Simulation summary

Crystal	Symmetry	Case	Functional	Calculated lowest direct band-gap energy E_dir [eV]
As1 Cl1 Se1	#186	two-dimensional crystal, 1 layer thick	HSE06+D3(BJ)	2.715